DFT results

According to r2SCAN, a (010)-oriented ScHf3Pt2 surface (Pmc21, #26) (t_film = 8.1 Å) has a mean distance to the nearest neighbour of 2.634 Å, a distance between the film's outermost nuclei of 6.715 Å and a shortest distance between two atoms of 2.605 Å.

At the HSE06 level, a (100)-oriented SrCaZnP2 surface (Cmc21, #36) (t_film = 8.2 Å) shows a mean distance to the nearest neighbour of 2.569 Å, a distance between the film's outermost nuclei of 6.475 Å and a shortest distance between two atoms of 2.327 Å.

According to HSE06, the (110) surface of RbAuC2 (P4/mmm) (15.8 Å film) has a mean distance to the nearest neighbour of 1.925 Å, a distance between the film's outermost nuclei of 12.87 Å and a shortest distance between two atoms of 1.235 Å.

At the r2SCAN level, the (110) surface of RhAg8 (I4/mmm) (12.0 Å film) shows a mean distance to the nearest neighbour of 2.815 Å, a distance between the film's outermost nuclei of 10.03 Å and a shortest distance between two atoms of 2.789 Å.

At the rev-vdW-DF2 level, a sheet of MnBr2 (P63mc) (2 layers) shows a mean distance to the nearest neighbour of 2.683 Å, a height between the outermost atoms of 9.306 Å and a mean spacing of the layers of 6.268 Å.

According to r2SCAN, a (110)-oriented ordered Sr1.5Ca0.5Zn surface (P4/mmm, #123) (t_film = 5.5 Å) has a mean distance to the nearest neighbour of 3.248 Å, a distance between the film's outermost nuclei of 3.001 Å and a shortest distance between two atoms of 3.131 Å.

According to r2SCAN, a (11-20)-oriented MgYPt2Si2 surface (P-3m1, #164) (t_film = 4.2 Å) has a mean distance to the nearest neighbour of 2.554 Å, a distance between the film's outermost nuclei of 2.668 Å and a shortest distance between two atoms of 2.414 Å.

According to r2SCAN, the (10-10) surface of Mg6Y2Zr (P6/mmm) (7.7 Å film) has a mean distance to the nearest neighbour of 3.012 Å, a distance between the film's outermost nuclei of 5.017 Å and a shortest distance between two atoms of 2.890 Å.

According to r2SCAN, a (001)-oriented ZrIn2 surface (I41/amd, #141) (t_film = 6.8 Å) has a mean distance to the nearest neighbour of 3.059 Å, a distance between the film's outermost nuclei of 5.024 Å and a shortest distance between two atoms of 3.014 Å.

According to r2SCAN, a (100)-oriented cobalt phosphosulfide surface (P21/c, #14) (t_film = 10.7 Å) has a mean distance to the nearest neighbour of 2.160 Å, a distance between the film's outermost nuclei of 9.006 Å and a shortest distance between two atoms of 2.130 Å.

According to r2SCAN, a (111)-oriented Nb2Ru6B surface (Fm-3m, #225) (t_film = 9.1 Å) has a mean distance to the nearest neighbour of 2.169 Å, a distance between the film's outermost nuclei of 6.774 Å and a shortest distance between two atoms of 2.024 Å.

At the HSE06 level, a (010)-oriented ZnGePAs surface (Cc, #9) (t_film = 15.7 Å) shows a mean distance to the nearest neighbour of 2.353 Å, a distance between the film's outermost nuclei of 14.51 Å and a shortest distance between two atoms of 2.212 Å.

At the PBEsol level, a slab model of the (110) surface of FePd2Zn (approximately 8 Å thick, with Ag on the outermost Zn sites) shows a mean distance to the nearest neighbour of 2.548 Å, a height between the outermost atoms of 6.558 Å and a distance from a replaced site to the nearest atom of the rest of the film of 2.814 Å.

At the PBEsol level, a slab model of the (001) surface of KHgSe (approximately 7 Å thick, indexed in the ordered unit cell, with Tl on the outermost K sites) shows a mean distance to the nearest neighbour of 2.911 Å, a height between the outermost atoms of 3.909 Å and a distance from a replaced site to the nearest atom of the rest of the film of 3.207 Å.

According to r2SCAN, a (11-20)-oriented Zr2GaC surface (R-3m, #166) (t_film = 8.2 Å) has a mean distance to the nearest neighbour of 2.374 Å, a distance between the film's outermost nuclei of 6.558 Å and a shortest distance between two atoms of 2.172 Å.

At the PBEsol level, the (100) surface of UCuBi2 (P4/nmm) (9.0 Å film) (remark: not the ground state) shows a mean distance to the nearest neighbour of 2.871 Å, a distance between the film's outermost nuclei of 7.100 Å and a shortest distance between two atoms of 2.669 Å.

According to r2SCAN, a (111)-oriented L12 VPd3 surface (t_film = 6.6 Å) has a mean distance to the nearest neighbour of 2.686 Å, a distance between the film's outermost nuclei of 4.459 Å and a shortest distance between two atoms of 2.661 Å.

At the r2SCAN level, a (010)-oriented La2Co2Ge2N surface (C2/m, #12) (t_film = 9.8 Å) shows a mean distance to the nearest neighbour of 2.146 Å, a distance between the film's outermost nuclei of 8.075 Å and a shortest distance between two atoms of 1.706 Å.

According to r2SCAN, a (11-20)-oriented Sc4PtCu2Al surface (R-3m, #166) (t_film = 11.5 Å) has a mean distance to the nearest neighbour of 2.711 Å, a distance between the film's outermost nuclei of 9.495 Å and a shortest distance between two atoms of 2.572 Å.

According to r2SCAN, a (100)-oriented Pd2Au8Al surface (C2/m, #12) (t_film = 13.8 Å) has a mean distance to the nearest neighbour of 2.741 Å, a distance between the film's outermost nuclei of 12.64 Å and a shortest distance between two atoms of 2.621 Å.

At the HSE06 level, a (11-20)-oriented lanthanum lutetium oxide surface (P63/mmc, #194) (t_film = 3.8 Å) shows a mean distance to the nearest neighbour of 2.148 Å, a distance between the film's outermost nuclei of 2.213 Å and a shortest distance between two atoms of 2.045 Å.

At the PBEsol level, a slab model of the (110) surface of MnNi2Al3 (approximately 8 Å thick, with Ga on the outermost Al sites) shows a mean distance to the nearest neighbour of 2.452 Å, a height between the outermost atoms of 6.318 Å and a distance from a replaced site to the nearest atom of the rest of the film of 2.456 Å.

According to PBEsol, the (10-11) surface of Mn3Ge (P63/mmc) (15.0 Å film) (remark: doubtful) has a mean distance to the nearest neighbour of 2.449 Å, a distance between the film's outermost nuclei of 14.20 Å and a shortest distance between two atoms of 2.360 Å.

According to r2SCAN, the (100) surface of theta-Al2O3 (C2/m) (5.7 Å film) has a mean distance to the nearest neighbour of 1.781 Å, a distance between the film's outermost nuclei of 3.882 Å and a shortest distance between two atoms of 1.764 Å.